First-principles data

Task: estimate the r2SCAN meta-GGA result for Ag₂PtSc₃ (Cmmm, #65).
Answer: resistivity times mean free path along worst axis 15.2 ×10⁻¹⁶ Ω m²

Task: estimate the r2SCAN meta-GGA result for In₄Ag₂Ba (Cmmm, #65).
Answer: resistivity times mean free path along worst axis 31.5 ×10⁻¹⁶ Ω m²

Q: What does r2SCAN meta-GGA give for Sn₄Ga₄Sr (P4₂/nmc, #137)?
A: The resistivity times mean free path along worst axis is 23.8 ×10⁻¹⁶ Ω m².

Task: estimate the r2SCAN meta-GGA result for Y2IrGa3 (P63/mmc).
Answer: resistivity times mean free path along worst axis 49.5 ×10⁻¹⁶ Ω m² and spin polarisation of current -1 %

Q: What does r²SCAN+rVV10 give for Bi₂RhLa (P4/nmm, #129)?
A: The resistivity times mean free path along worst axis is 32.2 ×10⁻¹⁶ Ω m² and the spin polarisation of current is 16 %.

Task: estimate the r2SCAN meta-GGA result for In₈CoTm₂ (P4/mmm, #123).
Answer: resistivity times mean free path along worst axis 33.7 ×10⁻¹⁶ Ω m²

Q: What does r2SCAN meta-GGA give for Ni₇SbP₂ (I4/mmm, #139)?
A: The resistivity times mean free path along worst axis is 28.4 ×10⁻¹⁶ Ω m².

Task: estimate the r2SCAN meta-GGA result for ZnRuY₄ (C2/c, #15).
Answer: resistivity times mean free path along worst axis 35.3 ×10⁻¹⁶ Ω m² and spin polarisation of current -7 %

Task: estimate the r2SCAN meta-GGA result for SnAl₃Y₂ (Pmm2, #25).
Answer: resistivity times mean free path along worst axis 28.9 ×10⁻¹⁶ Ω m²

Q: What does r2SCAN meta-GGA give for V7Ge (I4/mmm)?
A: The resistivity times mean free path along worst axis is 21.9 ×10⁻¹⁶ Ω m².

Q: What does r2SCAN meta-GGA give for Os₂SmSi₂ (I4/mmm, #139)?
A: The resistivity times mean free path along worst axis is 15.7 ×10⁻¹⁶ Ω m².

Q: What does r2SCAN meta-GGA give for Pt₄Ni₂Co₃ (C2/m, #12)?
A: The resistivity times mean free path along worst axis is 12.2 ×10⁻¹⁶ Ω m² and the spin polarisation of current is 55 %.

Task: estimate the r2SCAN meta-GGA result for Ga₅IrZr₃ (P6̄2m, #189).
Answer: resistivity times mean free path along worst axis 33.0 ×10⁻¹⁶ Ω m²

Task: estimate the r2SCAN meta-GGA result for Pt₄Sc₃Si₄ (Immm, #71).
Answer: resistivity times mean free path along worst axis 38.7 ×10⁻¹⁶ Ω m²

Q: What does r2SCAN meta-GGA give for ZnVHf₂ (P4/mmm, #123)?
A: The resistivity times mean free path along worst axis is 44.6 ×10⁻¹⁶ Ω m².

Task: estimate the r2SCAN meta-GGA result for Zn₄Cu₈Ba (I4/mmm, #139).
Answer: resistivity times mean free path along worst axis 12.0 ×10⁻¹⁶ Ω m²

Q: What does r2SCAN meta-GGA give for CrFe2B4 (Immm)?
A: The resistivity times mean free path along worst axis is 32.0 ×10⁻¹⁶ Ω m².

Q: What does r2SCAN meta-GGA give for Rh₅La₂C₃ (P4/mbm, #127)?
A: The resistivity times mean free path along worst axis is 28.3 ×10⁻¹⁶ Ω m².

Q: What does r2SCAN meta-GGA give for Co₃MgB₂ (P6₄22, #181)?
A: The resistivity times mean free path along worst axis is 82.6 ×10⁻¹⁶ Ω m².

Q: What does r2SCAN meta-GGA give for Pd₉Mg₂Ca (P4/mmm, #123)?
A: The resistivity times mean free path along worst axis is 14.1 ×10⁻¹⁶ Ω m².

Q: What does r2SCAN meta-GGA give for Y₂Li₂Ge₃ (Cmcm, #63)?
A: The resistivity times mean free path along worst axis is 108 ×10⁻¹⁶ Ω m².

Task: estimate the r2SCAN meta-GGA result for ZrMgP (P4/nmm, #129).
Answer: resistivity times mean free path along worst axis 599 ×10⁻¹⁶ Ω m²

Q: What does r2SCAN meta-GGA give for SnTiHf (P6₃/mmc, #194)?
A: The resistivity times mean free path along worst axis is 146 ×10⁻¹⁶ Ω m².

Q: What does r2SCAN meta-GGA give for Pd₈V₂Si (Immm, #71)?
A: The resistivity times mean free path along worst axis is 41.0 ×10⁻¹⁶ Ω m².